formula; symmetry; theory; EFG tensor eigenvalue Vzz for Ag [×10²¹ V/m²]; (Vxx − Vyy)/Vzz at the Ag site; EFG tensor eigenvalue Vzz for Cu [×10²¹ V/m²]; (Vxx − Vyy)/Vzz at the Cu site; unsigned quadrupole coupling constant (QCC) of Cu [MHz]; highest nuclear quadrupole resonance frequency of copper [MHz]
AgCu2PuCl8; P-1; r2SCAN+U+rVV10; 4.80; 0.75; -7.83; 0.27; 41.6; 21.1